DFT results

r²SCAN+rVV10 predicts that the neutral point defect V_{Se} in AlGaCu2Se4 (I-4, #82) has a net moment change per monovacancy (ΔM_vac) of 0.00 Bohr magnetons.
r²SCAN+U predicts that the neutral point defect V_{O} in Mn16Ba16O41 (C2/m, #12) has a net moment change per monovacancy (ΔM_vac) of 2 Bohr magnetons.
r²SCAN+rVV10 predicts that a neutral S vacancy in CoTaS4 (P21/m) has a net moment change per monovacancy (ΔM_vac) of 0.00 Bohr magnetons.
r²SCAN+U predicts that the neutral point defect V_{O} in rhombohedral MnNiLa2O6 has a net moment change per monovacancy (ΔM_vac) of 2 Bohr magnetons.
r²SCAN+rVV10 gives the neutral point defect V_{Cd} in CdLi2SiS4 (I-42m, #121) a net moment change per monovacancy (ΔM_vac) of 0.00 Bohr magnetons.
r²SCAN+U predicts that a neutral O vacancy in Sr2MnFeO6 (P4/mmm) has a net moment change per monovacancy (ΔM_vac) of -0.27 Bohr magnetons.
r2SCAN predicts that the neutral point defect V_{O} in calcium-ferrite-type Ga2CaO4 (Pnma, #62) has a net moment change per monovacancy (ΔM_vac) of 0.00 Bohr magnetons.
PBE gives the neutral point defect V_{Ti} in Pt3Ti (Pmmn, #59) a net moment change per monovacancy (ΔM_vac) of 0.00 Bohr magnetons.
r²SCAN+U gives a neutral O vacancy in NaMnO2 (Pmmn) a net moment change per monovacancy (ΔM_vac) of 0.00 Bohr magnetons.
r2SCAN predicts that a neutral O vacancy in V2Si2O9 (P3m1) has a net moment change per monovacancy (ΔM_vac) of 2 Bohr magnetons.
r2SCAN gives the neutral point defect V_{O} in MoCuO4-III a net moment change per monovacancy (ΔM_vac) of 0.73 Bohr magnetons.
r2SCAN gives a neutral N vacancy in KLaBe4N4 (I4/mcm) a net moment change per monovacancy (ΔM_vac) of 0.00 Bohr magnetons.
r²SCAN+U predicts that the neutral point defect Va_{O} in V2CuO6 (P-1, #2) has a net moment change per monovacancy (ΔM_vac) of 0.00 Bohr magnetons.
r²SCAN+rVV10 predicts that a neutral S vacancy in Zr2Sb2S7 (P-3m1) has a net moment change per monovacancy (ΔM_vac) of 0.00 Bohr magnetons.
r²SCAN+rVV10 predicts that the neutral point defect V_{Cl} in rock-salt TlCl has a net moment change per monovacancy (ΔM_vac) of 0.92 Bohr magnetons.
r2SCAN gives a neutral O vacancy in Ag3Mo2O8 (P-1) a net moment change per monovacancy (ΔM_vac) of 0.00 Bohr magnetons.
r2SCAN predicts that a neutral Ni vacancy in ScNiRu (Imma) has a net moment change per monovacancy (ΔM_vac) of 1.07 Bohr magnetons.
PBEsol predicts that a neutral O vacancy in BaSnAs2O6 (R-3m) has a net moment change per monovacancy (ΔM_vac) of 0.00 Bohr magnetons.
r2SCAN predicts that the neutral point defect V_{Zn} in ZnCu2Pt3 (P-3m1, #164) has a net moment change per monovacancy (ΔM_vac) of 0.00 Bohr magnetons.
r²SCAN+rVV10 predicts that the neutral point defect V_{Se} in Mo2RuSe4 (P-1, #2) has a net moment change per monovacancy (ΔM_vac) of 0.00 Bohr magnetons.
r2SCAN predicts that the neutral point defect V_{Ag} in AgLi3O2 (Ibam, #72) has a net moment change per monovacancy (ΔM_vac) of 0.00 Bohr magnetons.
r²SCAN+U predicts that a neutral O vacancy in Bi2CuFeO6 (R3) has a net moment change per monovacancy (ΔM_vac) of 2 Bohr magnetons.
r²SCAN+rVV10 predicts that the neutral point defect V_{Se} in CsSb2Se4 (P-1, #2) has a net moment change per monovacancy (ΔM_vac) of 0.00 Bohr magnetons.
r2SCAN predicts that the neutral point defect V_{Ni} in Sn2Ni3Sc2 (R3m, #160) has a net moment change per monovacancy (ΔM_vac) of 0.22 Bohr magnetons.